wurtzite magnesium telluride [P63mc]
functional: HSE06 with spin-orbit coupling
bandgap calculated using HSE06 with SOC: 3.02 eV
HSE06 spin splitting at the valence band maximum: 0.000 meV
linear-in-k spin-splitting parameter of the valence band edge from HSE06: 0.11 eV Å
proportion of Rashba-type spin texture at the VB edge calculated with HSE06: 100 %
HSE06 VB-edge uniaxial spin fraction: 50 %
HSE06-calculated overall uniaxial share of spin polarisation at the valence band edge: 50 %
experimental value: band gap 3.49 eV (β, wurtzite, direct)

InGa7Sb8 [F-43m]
functional: HSE06 with spin-orbit coupling
bandgap calculated using HSE06 with SOC: 0.37 eV
HSE06 valence-band split-off gap Δ_so: 0.788 eV
HSE06 spin splitting at the valence band maximum: 0.000 meV
CB-edge spin splitting Δ_c from HSE06: 0.000 meV
HSE06 k-linear spin-splitting coefficient at the CBM: 0.00 eV Å
proportion of Rashba-type spin texture at the CB edge calculated with HSE06: 0.00 %